DFT results

formula; symmetry; case; method; vacuum work function [eV]
Pt₂YSi₂ (001); P4/nmm; terminated by Y over Pt; r2SCAN; 2.9
Ga₃Ti₂ (110); P4/m; terminated by Ga over TiGa; r2SCAN; 4.4
Sn₃Sc (110); Cmcm; terminated by Sn over Sn, Sn and Sc; r2SCAN; 4.3
InPdLa (11-21); P-62m; terminated by a half layer of PdIn over 2 Pd; r2SCAN; 3.5
Ca₂LiSi₃ (100); Pnnm; terminated by a half layer of Li over Ca; r2SCAN; 3.2
Bi₃Ca₅O₁₂ (0001); P-62m; terminated by Bi₃O₆ over Ca₅O₆; r2SCAN; 5.4
C40 TaGe2; P6422; (10-10) surface, ending in Ta over 2 Ge; r2SCAN; 3.9
Ca5Au3; I4/mcm; (110) surface, ending in half a plane of Ca4Au2 over Au; r2SCAN; 2.7
La3Ag4Si4; Immm; (010) surface, ending in La3Ag4Si4 over La3Ag4Si4; r2SCAN; 3.7
NiYGe (101); Pnma; terminated by Y₂NiGe over NiGe; r2SCAN; 3.0
Rh₃Mg₂Sb₂ (01-12); R3m; terminated by Rh over 2 Sb; r2SCAN; 4.6
Fe6GaGe; P4/mmm; (001) surface, ending in 2 Fe over FeGa; r2SCAN; 4.6
InNi₂Zr₂Sb (001); I-42d; terminated by 2 Ni over Zr₂InSb; r2SCAN; 3.9
Pd₂Ni₃ (01-12); R-3m; terminated by Pd over Ni; r2SCAN; 4.8
Chevrel-phase Mo₃Te₄ (10-11); -; terminated by Te over Te and Mo; r2SCAN; 5.1
HoAgSn; P63mc; (0001) surface, ending in half a plane of Ho over Ag; r2SCAN; 2.3
Zn₄RhSc (100); F-43m; terminated by a half layer of Rh over 2 Zn; r2SCAN; 4.6
Cu₂TlS₂ (001); I4/mmm; terminated by a half layer of Tl over S; r2SCAN; 3.7
FeZrP (001); Pnma; terminated by Fe over P; r2SCAN; 4.1
FeMn₂Ge₃ (110); Cmmm; terminated by Ge over MnFe; r2SCAN; 4.4
Pd₂NpSi₂ (103); I4/mmm; terminated by Pd over Si; r2SCAN; 4.0
Fe₂CaSi₂ (001); I4/mmm; terminated by Si over 2 Fe; r2SCAN; 4.8
Ir₂Mg₂Ge (011); Immm; terminated by Ir over Mg; r2SCAN; 4.1
L12 PtFe₃ (110); -; terminated by FePt over 2 Fe; r2SCAN; 4.3
AlHfSc₂C (100); P4/mmm; terminated by ScHfC over ScAl; r2SCAN; 3.7
ZnMgSrGe₂ (103); I-4m2; terminated by Mg over Ge; r2SCAN; 3.5
InPd₂Ho₂ (100); P4/mbm; terminated by Pd over Ho; r2SCAN; 3.7
AlCoFe₂ (011); Immm; terminated by a half layer of Al over Fe; r2SCAN; 4.3
Sn₂CuAs₃ (11-1); Cc; terminated by a half layer of CuSn over 2 As; r2SCAN+rVV10; 4.7
MnCoAl12; Amm2; (011) surface, ending in Al over Al, 2 Al, 2 Al, Al and Mn; r2SCAN; 4.2
NbCoIrZn; F-43m; (100) surface, ending in half a plane of CoIr over NbZn; r2SCAN; 4.3
V2B3; Cmcm; (010) surface, ending in V over B; r2SCAN; 4.0